DFT results

Q: What does r2SCAN give for interstitial K in zinc-blende GaAs in F-43m?
A: The potassium Bader net charge at a total defect charge of +1 is 0.60 e.

Task: estimate the r2SCAN result for Hf₀.₅Zr₀.₅O₂ in the orthorhombic Pbcn structure with 6.25% Al and 6.25% Ta substitution on the cation sublattice (fully relaxed Hf₁₄Zr₁₄Al₂Ta₂O₆₄ supercell, one special quasi-random structure) (remark: not checked against measurements).
Answer: relative energy (polar Pca2_1 phase = 0) 8.4 meV per formula unit

Q: What does HSE06 give for an O vacancy near the interface of amorphous HfO2 on amorphous In3GaZn2O8 (2.8 Å into the amorphous In3GaZn2O8 from interface 2, total charge +1, reaction: H in the O vacancy → the vacancy + H on a nearby anion) (remark: one path at one site in one model; the reactants have a lower arrangement; the products have a lower arrangement; not checked against measurements)?
A: The energy change of the reaction (products minus reactants) is 0.19 eV.

Task: estimate the rev-vdW-DF2 result for CH₃C(C)C(C)CHCHCC on Ru(0001) (remark: this method missed its lab check).
Answer: E_f (vs. CH₄(g), H₂(g)) 8.70 eV

Task: estimate the RPBE//r2SCAN+rVV10 result for the reaction Si(nPr)(OMe)3 → C6H15O3Si* + H* (by C-H scission; Si(nPr)(OMe)3 = trimethoxy(propyl)silane) on Pt(111) (clean surface) (lateral cell area: 1.07 nm²) (remark: not checked against measurements; its electronic state is in doubt).
Answer: energy change from isolated reactants to adsorbed products, surface annealed 1.08 eV

Task: estimate the PBE0-D3(BJ)//ωB97X-D3(BJ) result for the gas-phase dissociative ionization e⁻ + AlMeI → AlI⁺ + CH3 + 2 e⁻ (remark: not checked against measurements).
Answer: 0 K thermochemical limit for the reaction 10.25 eV

Task: estimate the r2SCAN on r2SCAN+rVV10 geometries result for the F_O defect at the (11-20) 180° domain wall in R3c LiNbO₃ (Y-type domain wall, defect charge +1, position (0.625, 0.875, 0.25) referred to the paraelectric parent's rhombohedral cell, one defect per 82 Å² in the wall plane) (remark: not checked against measurements).
Answer: domain-wall motion barrier without the defect, for the same wall area 0.214 eV

Task: estimate the transition-state theory on r2SCAN+rVV10 result for the reaction Ru(EtCp)2 → C14H17Ru* + H* (by C-H scission, and then H2O leaves to the gas; Ru(EtCp)2 = bis(ethylcyclopentadienyl)ruthenium) at a full inhibitor layer of acetylacetone (enol) (bound by Hacac + OH* → C5H7O2* + H2O; 2.8 per nm²) on Cu2O(100) with 5.6 bridging OH per nm² (a model of copper's native oxide) (1.43 nm² cell, gas at 10 Pa) (remark: not checked against measurements; the product can fall back, so it assumes a further step that takes 1 s; with estimated vibrations).
Answer: log₁₀ of the net reaction rate per surface site (s⁻¹) at 150 °C, side reactions ignored -31.6, log₁₀ of the net reaction rate per surface site (s⁻¹) at 250 °C, side reactions ignored -26.4 and log₁₀ of the net reaction rate per surface site (s⁻¹) at 350 °C, side reactions ignored -21.8

Task: estimate the optB86b-vdW on r2SCAN geometries result for vacancy-mediated migration of Ta in rhenium (Re) in P6₃/mmc, No. 194 (substitutional on the Re site, paired with V_Re) (remark: the same calculation in r2SCAN missed its lab check on differences between solutes).
Answer: E_a for diffusion, equilibrium c_v 4.79 eV and Q at fixed vacancy concentration 1.46 eV

Q: What does r2SCAN on HSE06 geometries give for N on C's site next to a vacancy of Si in 4H-SiC in P63mc (4H polytype, charge -2, spin 1/2, on the hexagonal site of C and the quasi-cubic site of Si, about C1 symmetry, nucleus: N with 3 Si at 1.76 to 1.77 Å, part of the defect, 3.49 Å from the atom with the most spin) (remark: in a test radical the isotropic part was over 25% off the all-electron value)?
A: The isotropic hyperfine parameter A_iso of ¹⁴N is 0.31 MHz and the dipolar hyperfine coupling T of ¹⁴N (A∥ = A_iso + 2T) is 0.43 MHz.

Q: What does optB88-vdW//rev-vdW-DF2 give for SiFI adsorbed on Ni/Si-terminated NiSi(111) (remark: the same calculation in rev-vdW-DF2 missed its lab check; the surface itself rearranges; an adsorbate has partly split)?
A: The formation energy referenced to gas-phase HF, SiH₄, HI and H₂ is -2.98 eV.

Task: estimate the LAK on r2SCAN geometries result for an O atom (neighbours In at 2.09 Å (which has 5 O), In at 2.16 Å (4 O), In at 2.19 Å (5 O), In at 2.24 Å (6 O); 3.03 Å from the defect) at an O vacancy (charge +1; the missing O was bonded to 1 In and 2 Zn; nearest metals Zn at 1.8 Å, In at 2.1 Å, Zn at 2.5 Å, In at 3.5 Å and In at 3.5 Å) in amorphous In-Zn oxide (In:Zn = 2:1) (remark: not checked against measurements; a learned potential made the glass; this form is never the stable one in HSE06).
Answer: one-third of the trace of the ¹⁷O hyperfine tensor -45.9 MHz, ¹⁷O HFC tensor principal value of least magnitude -30.6 MHz, ¹⁷O hyperfine principal value (intermediate in magnitude) -30.7 MHz and ¹⁷O hyperfine principal value (largest in magnitude) -76.6 MHz

Task: estimate the DD-r2SCAN result for Ga on Si's site next to interstitial Cu in diamond cubic Si in Fd-3m (in its lowest form at each charge).
Answer: algebraically smallest eigenvalue of P_ij, the elastic dipole tensor, in the 0 charge state (positive if the crystal expands) 4.4 eV, median of the three elastic dipole tensor eigenvalues for the defect with charge 0 (positive when the crystal tends to expand) 4.4 eV and largest principal value of the elastic dipole tensor in charge state 0 (positive for lattice expansion) 5.3 eV

Task: estimate the rev-vdW-DF2 result for the reaction SiCl3N(CH3)2* → N(CH3)2* + SiCl3* on Si/Ti-terminated C54-TiSi2(131) (axes a < b < c) (remark: this method missed its lab check; only an estimate, as no saddle converged; further bonds break past the saddle).
Answer: activation barrier relative to the adsorbed reactant 0.93 eV and apparent activation energy relative to the gas-phase reactant -0.26 eV

Q: What does DD-r2SCAN give for F in an interstitial position (Fᵢ) in monoclinic zirconium(IV) oxide (net spin moment: 2 μB for charge +1, 1 μB for charge 0, metastable defect configuration for charge 0) (remark: the same atoms are lower as another defect; from an extrapolated curve; such values missed their lab check)?
A: The Franck–Condon energy E_FC in final charge state +1, from the ground-state geometry of initial charge state 0 is 1.36 eV and the Huang-Rhys parameter for charge state +1, from the relaxed geometry of charge state 0 is 36.

Task: estimate the harmonic transition-state theory on rev-vdW-DF2 result for CH₃CH₂CH* → CH₃CH₂C* + H* on Co(0001) (remark: this method missed its lab check on barriers).
Answer: log10 k_fwd (s⁻¹) at 200 °C 12.9, log10 k_fwd (s⁻¹) at 300 °C 13.0, log10 k_fwd (s⁻¹) at 400 °C 13.0 and lg(k_rev/s⁻¹) at 300 °C, site-normalised, unit coverages 7.4

Task: estimate the HSE06 on r2SCAN+rVV10 geometries result for a 5-layer stack of MoS2 in AbA CaC AbA BaB AcA stacking (anion positions in capital letters, lowest atomic plane first) (remark: not checked against measurements).
Answer: E_VBM(Γ) − E_vac (top side) -5.819 eV, layer 1 character of the valence-band maximum (bottom layer = 1) 4 %, layer 2 character of the valence-band maximum (bottom layer = 1) 20 %, layer 3 character of the valence-band maximum (bottom layer = 1) 36 %, layer 4 character of the valence-band maximum (bottom layer = 1) 31 % and layer 5 character of the valence-band maximum (bottom layer = 1) 9 %

Task: estimate the r2SCAN on HSE06 geometries result for Ga on the N site (Ga_N) in gallium mononitride (GaN) (charge +2, spin 1, about C3v symmetry, nucleus: N with 4 Ga at 1.89 to 2.00 Å, 3.15 Å from the atom with the most spin, mean of 3 alike) (remark: in a test radical the isotropic part was over 25% off the all-electron value).
Answer: isotropic hyperfine parameter A_iso of ¹⁴N 1.42 MHz and dipolar hyperfine coupling T of ¹⁴N (A∥ = A_iso + 2T) 0.31 MHz

Task: estimate the DLPNO-CCSD(T)/CBS//B3LYP-D4 plus ωB97M-V/SMD solvation result for Ge–H bond cleavage in Ge(OH)₃-H by F⁻ in aqueous solution (associative attack at 1 molar etchant, with 3 more water molecules included explicitly) (remark: this method missed its lab check).
Answer: free energy of the pre-reaction complex with respect to the isolated reactants at 25 °C 23.5 kJ mol⁻¹, first transition-state free energy referenced to the reactants at infinite separation (germanium–fluorine bond formation, 25 °C) 38.5 kJ mol⁻¹, ΔG of the first intermediate (adduct) vs. separated reactants at 25 °C 39.0 kJ mol⁻¹, Gibbs free energy of TS2 (Ge–H bond cleavage) relative to the separated reactants at 25 °C 159.8 kJ mol⁻¹, Gibbs energy of the 2nd intermediate with respect to the infinitely separated reactants at 25 °C (bond ruptured, new group attached to the centre) 145.7 kJ mol⁻¹ and Gibbs free energy of TS3 (2 H transfers) relative to the separated reactants at 25 °C 160.1 kJ mol⁻¹

Q: What does LAK on r2SCAN geometries give for a Ga atom (bonded to 4 O; 3.19 Å from the defect) at interstitial H (charge +1; as a hydroxyl; nearest metals Ga at 2.3 Å, Ga at 2.6 Å, In at 2.8 Å, In at 3.1 Å and In at 3.1 Å) in amorphous InGaZnO4 (cooled at 3 K/ps) (remark: such values missed their lab check; a learned potential made the glass)?
A: The ⁷¹Ga quadrupole coupling C_Q (eQV_zz/h) is -9.1 MHz.

Task: estimate the r2SCAN+rVV10 on rev-vdW-DF2 geometries result for an ordered monolayer of the thiol C18H38S (R-SH → RS* + H*, R = octadecyl, H* on a surface anion) on bare rutile SnO2(110) (coverage 3.11 molecules nm⁻², 2 per surface cell) (remark: not checked against measurements; sensitive to the slab's thickness).
Answer: monolayer formation energy per molecule from the uncoated substrate and the vapor (negative values favorable) -3.53 eV

Q: What does r2SCAN on HSE06 geometries give for Mg on Ti's site in tetragonal SrTiO3 in I4/mcm (charge -1, spin 1/2, about C1 symmetry, nucleus: Sr with 12 O at 2.61 to 2.92 Å, 2.61 Å from the atom with the most spin) (remark: this charge is never the stable one; some of the distortion may be the host's own)?
A: The electric quadrupole coupling constant of strontium-87 is 14.6 MHz and the Voronoi spin population of the atom is -0.003 electrons.

Q: What does harmonic transition-state theory on rev-vdW-DF2 give for SiCl₂N(CH₃)₂* → N(CH₃)₂* + SiCl₂* on Si-terminated TaSi₂(10-12) (remark: this method missed its lab check on barriers; the barrier may be far too high, as the path may not begin at the reactant's lowest pose)?
A: The log10 k_fwd (s⁻¹) at 200 °C is 4.3, the log10 k_fwd (s⁻¹) at 300 °C is 5.9, the log10 k_fwd (s⁻¹) at 400 °C is 7.0 and the lg(k_rev/s⁻¹) at 300 °C, site-normalised, unit coverages is 7.8.

Q: What does rev-vdW-DF2 give for Ru in place of one Si atom in the top plane of the Si-terminated NbSi2(10-12) surface (Ru relaxes off the site) (remark: this method missed its lab check on pure metals)?
A: The substitution energy of Ru for Si relative to bulk Ru and bulk Si is 1.91 eV and the segregation energy E_seg with respect to the same type of site at a depth of 4.1 Å (negative if this site is favoured) is 0.04 eV.